ideal fcc Cu crystal, pulled normal to (22-1) at 0 K with the lateral lattice held and no shear, in its smallest cell, which allows no slip, tension positive | r²SCAN | σ_n at ε = 0% 0.1 GPa | σ_n at ε = 3% 6.7 GPa | σ_n at ε = 6% 12.1 GPa | σ_n at ε = 9% 16.3 GPa | σ_n at ε = 12% 19.3 GPa | σ_n at ε = 15% 21.3 GPa